Calculations on Ni substituting for Rh in SrRh2O6 (P-31m) (1 in 6) with r²SCAN (remark: doubtful) yield an average DOS within approximately ±0.4 eV of the Fermi level of 0.379 states/eV per atom, a spin polarization around the Fermi energy of 0.91 %, a net spin magnetic moment per cell of 0.998 μB and a largest on-site spin moment of 0.828 μB.
Calculations on a neutral interstitial F atom in Ga3Al2BAs6 (P3m1, #156) (vs. pure elements, 48 atoms/cell) with SevenNet-0+D3(BJ) (machine-learned potential) yield an E_f of -3.00 eV.